{"compound": "otherwise H-covered Ge(110)", "system": "band of the twist of SiH2 bonded to C and Ge (mixed with the rock of CH3 bonded to Si; one mode per cell) at the reacting site after the step SiH3CH3(g) → SiH2CH3* + H* (at two bonded surface atoms (bare Ge and bare Ge)), 1.4 nm² cell", "method": "rev-vdW-DF2", "remark": "the product may have lower forms", "harmonic wavenumber [cm-1]": 579}